First-principles data

Calculations on SiH₂Cl₂(ads) → SiHCl₂(ads) + H(ads) on Si-terminated PtSi(011), axes b < a < c, at an Pt precoverage of 17.7 nm⁻² (lateral cell area: 1.58 nm²) with RPBE//rev-vdW-DF2 (remark: an adsorbed state may be short-lived; it may split as it lands; the reactant is unbound in this method, so this means little) yield a barrier height from the adsorbed reactant to the transition state of 0.04 eV.
Calculations on Be_Ga-Zn_Ga in GaN (M_tot = 0 μ_B at q = 0, M_tot = 1 μ_B at q = -1) with HSE (remark: one charge is never the lowest (negative U)) yield a mass-weighted structural difference ΔQ = (Σ mi ΔR_i²)^½ between charge states 0 and -1 of 5.26 amu^½ Å and a largest atom displacement on changing charge state, 0/-1 of 0.71 angstrom.